Q: What does a dielectric-dependent hybrid + SOC give for the Ba0.5Sr0.5TiO3–BaHf0.25Ti0.75O3 heterointerface, coherently strained to (001)-oriented Ba0.5Sr0.5TiO3 (remark: this method failed a lab check: barrier for electrons)?
A: The conduction-band offset (second layer minus the first layer) is -0.093 eV.

Task: estimate the a dielectric-dependent hybrid + SOC result for the BaSnO3–Sr0.5Pb0.5Zr0.25Sn0.75O3 heterointerface, coherently strained to (001)-oriented Sr0.5Pb0.5Zr0.25Sn0.75O3.
Answer: valence-band offset (first layer minus the second layer) -1.052 eV, computed Eg(first layer) 3.323 eV and computed Eg(second layer) 4.327 eV

Q: What does r2SCAN+rVV10 with HSE06 band edges give for TlBr(100) (Pm-3m) on a Cu3TaS4(100) (P-43m) substrate?
A: The valence-band offset (film minus the substrate) is 0.06 eV and the conduction-band offset (film minus the substrate) is -0.93 eV.

Task: estimate the r2SCAN result for crystalline Zr3AlC4 in contact with a-Al2O3, with 7 interfacial O atoms per nm² (remark: a learned potential made the glass).
Answer: Φm,vac (separated metal slab) 4.840 eV

Task: estimate the r2SCAN+rVV10 result for PtP2(100) (Pa-3) grown on LaYO3(100) (Pnma).
Answer: work of interfacial separation 1.50 J/m², shortest interatomic distance across the interface 1.63 Å and interface dipole Δ 2.10 eV

Task: estimate the r2SCAN+rVV10 result for Ti9Se2(010) (Pbam) grown on La2O3(0001) (P-3m1).
Answer: shortest interatomic distance across the interface 1.96 Å and interface dipole Δ 1.79 eV

Task: estimate the r2SCAN+rVV10 result for HfSiO4(101) (I41/amd) grown on NiSi2(110) (Fm-3m) (remark: this method missed its lab check).
Answer: bulk static εr of the film material along the surface normal 11.4 and bulk high-frequency dielectric constant of the film material along the film normal 3.77

Q: What does r2SCAN+rVV10 give for AlGaAs2(100) (P-4m2) [zincblende (110)] on an InGaP2(112) (P-4m2) [zincblende (110)] substrate, coincidence cell 3 (remark: not checked against measurements)?
A: The valence-band offset (film minus the substrate) is 0.10 eV and the conduction-band offset (film minus the substrate) is 0.09 eV.

Task: estimate the HSE06 result for CuBr(110) (F-43m) on an InGaP2(112) (P-4m2) [zincblende (110)] substrate, coincidence cell 2 (remark: not checked against measurements).
Answer: valence-band offset (film minus the substrate) -0.05 eV and conduction-band offset (film minus the substrate) 0.33 eV

Task: estimate the r2SCAN+rVV10 with HSE06 band edges result for a GeH/SiH van der Waals heterostructure (remark: this method failed a lab check: barrier for holes).
Answer: valence-band offset (bottom layer minus the top layer) -0.445 eV

Task: estimate the r2SCAN+rVV10 with HSE06 band edges result for a Mo0.5W0.5Se2/HfSe2 van der Waals heterostructure (remark: this method failed a lab check: barrier for holes).
Answer: valence-band offset (bottom layer minus the top layer) -0.410 eV

Task: estimate the r2SCAN+rVV10 with HSE06 band edges result for C2/m HgCdO2(100) on P42/mnm SnO2(110).
Answer: valence-band offset (film minus the substrate) 1.92 eV and conduction-band offset (film minus the substrate) 0.91 eV

Task: estimate the HSE06 + SOC result for the Al0.5Ga0.5As0.875Sb0.125–Ge0.9375Sn0.0625 heterointerface, coherently strained to (110)-oriented Ge.
Answer: valence-band offset (first layer minus the second layer) -0.822 eV, computed Eg(first layer) 1.608 eV and computed Eg(second layer) 0.482 eV

Task: estimate the a dielectric-dependent hybrid + SOC result for BiYO3/BaZr0.75Hf0.25O3 on BaZr0.75Hf0.25O3(001).
Answer: valence-band offset (first layer minus the second layer) 1.185 eV, computed Eg(first layer) 3.630 eV and computed Eg(second layer) 5.263 eV

Task: estimate the r2SCAN+rVV10 result for Pb(111)/MgF2(100) (remark: this method failed a lab check: a work of adhesion's change between two substrates).
Answer: work of separation (WoS) 0.23 J/m², effective work of adhesion min(W_sep, 2γ_metal) 0.23 J/m² and θc 121 °

Q: What does r2SCAN with HSE06 band edges give for crystalline Nb3MoC4 in contact with a-HfO2, with 2 interfacial O atoms per nm² (remark: a learned potential made the glass; doubtful)?
A: The hole injection barrier is 2.907 eV.

Task: estimate the r2SCAN+rVV10 result for AlGaN2(100) (Pmc21) grown on Ru(10-11) (P63/mmc) (remark: an idealized interface; this method failed its lab check).
Answer: reciprocal of the relaxed-ion interface capacitance per unit area -1.2 m²/F and relaxed-ion interfacial contribution to the equivalent oxide thickness -0.4 Å

Q: What does r2SCAN+rVV10 give for CaZrO3(010) (Pnma) grown on NiSi2(110) (Fm-3m) (remark: this method missed its lab check)?
A: The out-of-plane optical permittivity ε∞,⊥ of the film is 4.23.

Task: estimate the r2SCAN+rVV10 result for TbAs(100) (Fm-3m) grown on ThOS(001) (P4/nmm) (remark: this method failed a lab check: work of separation).
Answer: work of interfacial separation 1.36 J/m²

Q: What does r2SCAN+rVV10 give for Mg(0001)/Al-terminated V2AlC(0001)?
A: The work of separation (WoS) is 1.84 J/m², the effective work of adhesion min(W_sep, 2γ_metal) is 1.33 J/m², the θc is 0 ° and the interlayer distance at the interface is 2.47 Å.

Task: estimate the r2SCAN+rVV10 result for Cu3Au(111)/corundum-type Al2O3(0001).
Answer: interlayer distance at the interface 2.04 Å

Q: What does a dielectric-dependent hybrid + SOC give for β-Al0.25Ga1.75O3/β-Al1.25In0.25Ga0.5O3 on β-Al0.25Ga1.75O3(010) (remark: this method failed a lab check: barrier for holes)?
A: The valence-band offset (first layer minus the second layer) is 0.161 eV.

Q: What does r2SCAN+rVV10 give for P4/mbm Ta3B2(100) on P-4m2 AlInAs2(100) [zincblende (110)]?
A: The shortest interatomic distance across the interface is 2.14 Å and the interface dipole Δ is -0.24 eV.

Task: estimate the r2SCAN+rVV10 result for RhTe(10-10) (P63/mmc) grown on Sr3GeO(100) (Pnma) (remark: this method failed a lab check: work of separation).
Answer: work of interfacial separation 1.33 J/m²